Computed values

PbSe2 (No. 140); DFT-LDA; frequency of the lowest Γ-point optical mode (negative values denote imaginary frequencies) -42.60 1/cm
Au2Al (No. 12); optB88-vdW; DOS within ~0.2 eV of E_F 0.250 states/eV per atom